DFT results

[r2SCAN] MgMo3Se4 (P-1): formation energy = -0.79 eV per atom
[r2SCAN] NaGdIn11Al3F24 (Cmmm): formation energy = -2.68 eV per atom
[r2SCANh] hexagonal HoGaO3 (P63cm): formation energy = -3.05 eV per atom
[r2SCAN] Na2IrN (P-3m1): formation energy = -0.20 eV per atom
[r2SCAN] Ca2Sb2O5 (P21/m): formation energy = -2.23 eV per atom
[r2SCAN+U] AgMo3O10 (P2/c): formation energy = -1.63 eV per atom
[HSE06+D3] Cs2NaLi4SbTe2 (I4/mmm): formation energy = -1.05 eV per atom
[r2SCAN] CdBe3Te4 (P-43m): formation energy = -0.42 eV per atom